{"formula": "MgCd₂Zn₃O₆", "sg": "R3, rhombohedral", "xc": "r2SCAN+rVV10", "enthalpy of mixing ΔH_mix from the P3m1 end members MgZnO₂ and CdZnO₂ [meV per atom]": -4.460}